DFT (r2SCAN) gives the (110) surface of La2Ni2In (Pbam) (no spin) a surface formation energy of 0.9 J m⁻².

DFT (r2SCAN) gives the Mn3Ir4Ge(0001) surface (R-3m, #166) a surface formation energy of 1.9 J m⁻².